Calculated properties

DFT (PBEsol) predicts that La₂CuSn₆ (Amm2) (+3% equibiaxial strain in (001), other strain components zero) has a density of states within about 0.2 eV of the Fermi energy of 0.310 states/eV per atom, an E_strain of 20.11 meV per atom and an average of the two in-plane principal stresses (tension taken as positive) of 3.893 GPa.
SCAN+rVV10 gives WTi₂Al₃ (Amm2) (under uniaxial strain of +2.4% in the [001] direction) a density of states within about 0.2 eV of the Fermi energy of 0.643 states/eV per atom.
WC predicts that V3Ru2 (P4/mmm) has a density of states within about 0.2 eV of the Fermi energy of 1.156 states/eV per atom.
OFR2 predicts that Sr₂PtCoSi₂ (P4̄m2) has a density of states within about 0.2 eV of the Fermi energy of 0.469 states/eV per atom.
WC predicts that Ag₂CuIn (P3m1) (16 GPa) (remark: doubtful) has a density of states within about 0.2 eV of the Fermi energy of 0.238 states/eV per atom and an average electron speed at the Fermi level of 11.28 10⁵ m/s.
WC gives TiPt₃ (Pmmn) a density of states within about 0.2 eV of the Fermi energy of 0.448 states/eV per atom.
HSE06 hybrid DFT predicts that LaPtAuGa2 (P4/nmm) has a density of states within about 0.2 eV of the Fermi energy of 0.444 states/eV per atom.
DFT (PBEsol) gives InGa₂Se₄ (P4̄2m) (under biaxial strain of -1.2% in the (100) plane) a density of states within about 0.2 eV of the Fermi energy of 0.358 states/eV per atom, an E_strain of 0.499 meV per atom and an average of the two in-plane principal stresses (tension taken as positive) of -0.206 GPa.
PBEsol+D3(BJ) predicts that Li₃In₂ (R3̄m) has a density of states within about 0.2 eV of the Fermi energy of 0.211 states/eV per atom.
PBEsol+D3(BJ) predicts that CaCu₄P₂ (R3̄m) has a density of states within about 0.2 eV of the Fermi energy of 0.209 states/eV per atom.
mBEEF predicts that Mo₃C₂ (P4/mbm) has a density of states within about 0.2 eV of the Fermi energy of 0.600 states/eV per atom.
r2SCAN meta-GGA predicts that L12 PdCu3 (Pm-3m) (-0.75% uniaxial strain along [110]) (remark: doubtful: the k-mesh, or the interpolation on it, may be too coarse) has a density of states within about 0.2 eV of the Fermi energy of 0.360 states/eV per atom and an average electron speed at the Fermi level of 7.304 10⁵ m/s.
PBEsol+SOC predicts that Ca2RhPt3 (R-3m) has a density of states within about 0.2 eV of the Fermi energy of 0.411 states/eV per atom.
r2SCAN meta-GGA predicts that Ti₃PtO (Pm3̄m) has a density of states within about 0.2 eV of the Fermi energy of 0.663 states/eV per atom, a spin polarisation near the Fermi level of 48.60 % and a maximum atom-resolved spin moment of 0.338 μB.
SCAN+rVV10 predicts that BaInSiF (P4/nmm) has a density of states within about 0.2 eV of the Fermi energy of 0.104 states/eV per atom.
rev-vdW-DF2 gives Ta₂PdS₆ (C2/m) a density of states within about 0.2 eV of the Fermi energy of 0.130 states/eV per atom.
HSE06 hybrid DFT gives ScInCS (P2/m) (+1.5% axial strain along [001] at fixed cross-section) a density of states within about 0.2 eV of the Fermi energy of 0.080 states/eV per atom.
HSE06 hybrid DFT predicts that MgLa₃O (Pm3̄m) (under uniaxial strain of -1% in the [001] direction) has a density of states within about 0.2 eV of the Fermi energy of 0.548 states/eV per atom.
TPSS gives Mn₅Pt (Pmmm) a density of states within about 0.2 eV of the Fermi energy of 0.972 states/eV per atom.
rev-vdW-DF2 gives Ni5SnS2 (I4/mmm) a density of states within about 0.2 eV of the Fermi energy of 0.690 states/eV per atom.
DFT-LDA gives Mn2RuAuSb2 (P-4m2) a density of states within about 0.2 eV of the Fermi energy of 0.417 states/eV per atom, a spin polarisation near the Fermi level of 93.36 % and a maximum atom-resolved spin moment of 3.382 μB.
PBEsol+D3 predicts that Ga₂NP (Pmma) (remark: doubtful: the cells may differ in a second way, such as a distortion that only some of them made, so their differences needn't come from the stated change) has a density of states within about 0.2 eV of the Fermi energy of 0.083 states/eV per atom.
r2SCAN-L gives RuRhNiCu (Cmm2) a density of states within about 0.2 eV of the Fermi energy of 1.415 states/eV per atom and an average electron speed at the Fermi level of 2.668 10⁵ m/s.
AM05 predicts that PtCu₆Pb (P6̄m2) (remark: doubtful: the k-mesh, or the interpolation on it, may be too coarse) has a density of states within about 0.2 eV of the Fermi energy of 0.259 states/eV per atom.